{"compound": "Mn1 Os3 Ru1", "space_group": "Pmma", "method": "r2SCAN", "magnetic moment [μB per atom]": 0.0}
{"compound": "Zn4MnSe5", "space_group": "Cm", "measured": "Zn0.8Mn0.2Se (alloy, wurtzite, P63mc): density 5.0685 g/cm³ (X-ray density, X-ray diffraction)", "method": "r2SCAN", "density [g/cm³]": 5.09, "energy above competing phases [meV/atom]": 7, "cohesive energy [eV/atom]": 3.04}
{"compound": "Cu3Al2", "space_group": "P-3m1", "method": "r2SCAN", "bulk modulus [GPa]": 124}
{"compound": "Bi1 Se1", "space_group": "I-4", "measured": "Bi1 Se1 (P-3m1): formation enthalpy -48.1 kJ/mol (298.15 K, direct synthesis calorimetry)", "method": "r²SCAN+rVV10", "formation energy [eV per atom]": -0.1}
{"compound": "Bi1 Gd1 H2 Rh1", "space_group": "P63/mmc", "method": "r2SCAN", "largest atomic moment [μB]": 6.99, "magnetisation [T]": 0.00, "size of the spin polarisation at Fermi level [%]": 0.0, "lead of parallel spins over the best other order [meV per magnetic atom]": -6}
{"compound": "CeFeSi-type GdTiGe", "method": "r2SCAN", "density [g/cm³]": 7.17, "states at Fermi level [per eV per atom]": 0.37}
{"compound": "C6 La2 Sb1", "space_group": "R-3m", "method": "r²SCAN+rVV10", "magnetic moment [μB per atom]": 0.0}
{"compound": "H7 Ir1 Mg2", "space_group": "R-3m", "method": "r2SCAN", "volume [Å³ per atom]": 10}
{"compound": "Cs2KAgF6", "space_group": "Fm-3m", "method": "r2SCAN", "magnetic moment [μB per atom]": 0.0}
{"compound": "H7 Na1 Rh2", "space_group": "R-3", "method": "the learned potential PET-MAD, at its own relaxed structure and not DFT's", "volume, as a learned potential alone relaxes it [Å³ per atom]": 8.64, "formation energy, as a learned potential alone relaxes it [eV per atom]": 0.010, "energy above rivals, as a learned potential alone relaxes it [meV per atom]": 169}
{"compound": "Mg1 Ni4 P2", "space_group": "P42/mnm", "method": "r2SCAN", "volume [Å³ per atom]": 12}
{"compound": "KBa2Zn2N3", "space_group": "I4/mmm", "method": "r2SCAN", "volume [Å³ per atom]": 22}